Computed values

BaNi2As2 (space group C2/c)
functional: r²SCAN
average volume per atom: 19.9 Å³ per atom

ordered Ta0.5Nb0.5Ir3 (space group P4/mmm)
functional: r²SCAN
average volume per atom: 14.8 Å³ per atom

Ba2GdUO6 (space group C2/m)
functional: r²SCAN+U
average volume per atom: 16.8 Å³ per atom

Sr6Ag2O (space group P21/c)
functional: r²SCAN
average volume per atom: 34.5 Å³ per atom